formula  symmetry  case  theory  remark  result
Au₂LaNi  No. 63  -  PET-OMat-S (machine-learned potential)  without LO-TO splitting  highest-frequency Γ mode without LO–TO splitting 173 cm⁻¹
Ag₃Cu  No. 123  (110) slab, 4.0 Å film  hybrid DFT (HSE06)  -  theoretical E_gap 0.0 eV
S₄TeZr  No. 10  -  HISS+SOC  -  theoretical E_g (direct) 1.680 eV; hole effective mass (harmonic mean over directions) 0.219 m_0
HRbS  No. 63  -  HSEsol  -  theoretical width of the largest electronic gap close to E_F 4.033 eV; theoretical energy separation between the highest filled and lowest empty states 4.033 eV